formula	symmetry	case	theory	E_vac − E_CBM [eV]
CsAuSe3	C2/c	(010) surface, 13.1 Å film	HSE06	3.42